crystal & system & method & remark & lowest segregation energy, referenced to a substitutional site in bulk Mo (negative values favour segregation) [eV] \\
\hline
Cr at the Σ19 (116)[1-10] STGB in bcc Mo & areal solute density 1/0.61 nm⁻² & PBEsol & the same calculation in r2SCAN missed its lab check & -0.98 \\